Calculated properties

1. Zr5N6 (C2/m): DFT (r2SCAN) elongation of the equilibrium shape 1.02, flatness of the equilibrium shape 1.006, share of the equilibrium shape on its main form of face 65 %, mean surface energy of the equilibrium shape 1.32 J/m², formation energy of a 5 nm particle -1.680 eV per atom, sphericity of the equilibrium shape 0.82
2. Bi4TeS5 (C2/m): r2SCAN+rVV10 elongation of the equilibrium shape 1.08, flatness of the equilibrium shape 1.43, share of the equilibrium shape on its main form of face 25 %, mean surface energy of the equilibrium shape 0.30 J/m², formation energy of a 5 nm particle -0.216 eV per atom, sphericity of the equilibrium shape 0.90